With r2SCAN+rVV10, we obtain for non-polar orthorhombic (Pbcn) ZrO2 with Sc on 6.25% of the cation sites and Cl on 3.12% of the anion sites (stress-free, one quasi-random Zr30Sc2O62Cl2 cell) (remark: not checked against measurements) an energy difference from the polar Pca2_1 phase, E − E(Pca2_1) of 73.0 meV per formula unit.
With rev-vdW-DF2, we obtain for SiH4 adsorbed on Si-terminated tetragonal WSi2(112) precovered with 4.0 N(CH3)2 per nm² (1.24 nm² cell) an intra-adsorbate Si–H bond length of 1.49 angstrom.